First-principles data

CdSn2GeO4 (Cm), at the lattice parameters of MgSn2GeO4 by rev-vdW-DF2 -> mean nearest-neighbour distance 2.097 Å, mean distance between the cadmium site and the 4 closest atoms 2.236 Å